compound, case, theory, remark, result
non-crystalline SiO₂ with 4.1 surface OH groups per square nanometer, "tetrakis(tert-butoxo)hafnium adsorbed on a full inhibitor layer of bis(dimethylamino)dimethylsilane (bound by SiMe2(NMe2)2 + H* → SiC4H12N* + C2H7N; 2.1 per nm²), less one molecule per cell,, 1.45 nm² surface unit cell", transition-state theory on r2SCAN+rVV10, not checked against measurements; crowded by its periodic images; one patch of a glass that a learned potential made; the reference layer relaxed to a lower form; the slab has a lower form; with estimated vibrations, Arrhenius activation energy of molecular desorption (250 °C) 0.96 eV; log10 of the prefactor of molecular desorption in s⁻¹ (250 °C) 20.8; log10 of the rate constant of molecular desorption in s⁻¹ (150 °C) 9.4; log10 of the rate constant of molecular desorption in s⁻¹ (250 °C) 11.6; log10 of the rate constant of molecular desorption in s⁻¹ (350 °C) 13.0
"amorphous Si₃N₄, surface groups: 4.3 NH₂/nm² + 4.3 NH/nm²", "tetrakis(dimethylamido)hafnium adsorbed on a full inhibitor layer of pivalic acid (bound by tBuCOOH + NH2* → C5H9O2* + NH3; 3.4 per nm²), less one molecule per cell,, 1.16 nm² surface unit cell", transition-state theory on r2SCAN+rVV10, not checked against measurements; one patch of a glass that a learned potential made; the slab has a lower form; with estimated vibrations, Arrhenius activation energy of molecular desorption (250 °C) 0.65 eV; log10 of the prefactor of molecular desorption in s⁻¹ (250 °C) 19.1; log10 of the rate constant of molecular desorption in s⁻¹ (150 °C) 11.4; log10 of the rate constant of molecular desorption in s⁻¹ (250 °C) 12.9